Simulation summary

With r²SCAN, we obtain for NaLaRu2O6 [P4/mmm, #123] a net magnetic moment of 0.40 μB per atom.

Calculations on Rb2RuI6 [Fm-3m] with LDA (remark: doubtful: the smearing may have much effect on the result) yield a net magnetic moment of 0.22 μB per atom.